First-principles data

ScNiAlO4 (Imma), neutral scandium-on-nickel antisite (ScNi), 28 atoms/cell by DD-PBE0 (remark: not the ground state) => calculated largest energy gap near the Fermi level 1.438 eV, calculated ε(lowest unoccupied) − ε(highest occupied) 0.000 eV, net spin magnetization integrated over the cell 5 Bohr magnetons, maximum local spin moment 1.702 Bohr magnetons
CrRuFeGe (R3m) by GGA-PBEsol => maximum local spin moment 2.027 Bohr magnetons